Simulation summary

ordered Hf₀.₅Ti₀.₅S₀.₂₅Se₁.₇₅ (space group P3m1), Sc incorporated on the Ti sublattice (site 2 of 2), with 12.5% scandium / r²SCAN+D3(BJ) / lattice constant a: 3.655 Å / lattice constant c: 24.09 Å / mean distance from the doped site to its 6 nearest neighbours: 2.656 Å / change in volume per atom: 0.096 %
Ti₃Pd₂PtGe₂Si (space group Amm2) / r²SCAN-L / energy of mixing from Ti3Pd3Ge2Si and Ti3Pt3Ge2Si in the P-62m structure: -4.694 meV/atom
GaBAs₂ (space group P3m1), neutral As-site vacancy (next to 3 B and 1 Ga), vs. pure elements, 36 atoms/cell / r²SCAN+D4 (remark: doubtful) / defect formation energy: 1.5 eV
KBiSeTe (space group R3m), (112̄0) slab, 10.9 Å slab / HISS+SOC / ionization potential: 4.8 eV